Calculated properties

With transition-state theory on ωB97M-V//r²SCAN+rVV10, we obtain for the reaction O-H* + HBpin → O-B(pin)* + H2 (HBpin = pinacolborane) on amorphous SiO2 with 4.1 OH per nm² (1.45 nm² cell, gas at 10 Pa) (remark: r2SCAN+rVV10 missed its lab check on sticking probabilities; one patch of a glass that a learned potential made; the slab has a lower form) an Arrhenius parameter Ea for the rate constant from the adsorbed state at 250 °C of 1.36 eV, a log10 k_fwd (k_fwd in s⁻¹, adsorbed reactant) at 250 °C of -1.9, a decadic logarithm of the reverse reaction rate constant, k in s⁻¹, at 250 °C of -4.5 and a log10 of the reactive sticking probability at 250 °C of -10.2.